First-principles data

When Ta substituting for Ti in Mg2TiGa [P4/mmm] (1 in 8) is calculated with DFT (PBEsol), the substitution energy is 0.80 eV. When Cu substituting for Rh in Mg6Rh2Pt [P-3m1] (1 in 8) is calculated with MS-PBEl (remark: doubtful: it includes the strain energy of another functional's geometry), the substitution energy is 1.16 eV. We ran vdW-DF2 on a Ge_Si center (5-fold site) in SrCuSi3 [I4mm] (1 in every 27 substituted) and found that its substitution energy is -0.10 eV. When a Mo_Hf center in ordered Hf0.5Ti0.5Ag [P4mm] (1 in every 8 substituted) is calculated with r²SCAN+D3(BJ)-ATM+SOC (remark: doubtful: it includes the strain energy of another functional's geometry), the substitution energy is 1.38 eV. When a Ni_Ag center (site 2 of 3) in Ag5Cu4 [C2/m] (1 in every 20 substituted) is calculated with DFT (PBEsol), the substitution energy is 0.45 eV. When Cd substituting for Cu (site 3 of 3) in AgCu3Zn4 [P4/mmm] (1 in 12) is calculated with hybrid DFT (HSE06) (remark: doubtful: it includes the strain energy of another functional's geometry), the substitution energy is 0.68 eV. When Ta substituting for Ru in Sr3CoRuO6 [R-3c] (1 in 4) is calculated with SCAN+rVV10 (remark: doubtful: it includes the strain energy of another functional's geometry), the substitution energy is -6.11 eV. We ran SOGGA11 on an I_Te center in Sn4Sb3Te [Cmmm] (1 in every 4 substituted) (remark: doubtful: it includes the strain energy of another functional's geometry) and found that its substitution energy is 0.98 eV. When Ge substituting for S in Cu3AsS4 [P-43m] (1 in 16) is calculated with hybrid DFT (HSE06), the substitution energy is 2.23 eV. We ran r²SCAN+D3(BJ)-ATM on a Ta_Hf center in HfZr2Cu [P4/mmm] (1 in every 8 substituted) and found that its substitution energy is 0.38 eV. When Zr substituting for Y in YScB4 [P6/mmm] (1 in 9) is calculated with hybrid DFT (HSE06), the substitution energy is -1.16 eV. We ran hybrid DFT (HSE06) on a vanadium dopant on a Ti site in TiNb2Ga4 [I4/mmm] (1 in every 4 substituted) (remark: doubtful: the cell isn't fully relaxed) and found that its substitution energy is 0.49 eV.